Computed values

compound, space group, theory, remark, mixing energy relative to Ga₆P₅Sb and Ga₆As₅Sb in the Cm structure [meV/atom]
Ga₆As₃P₂Sb, "Cm, #8", PBEsol+D3(BJ), doubtful: it includes the strain energy of another functional's geometry, 14.52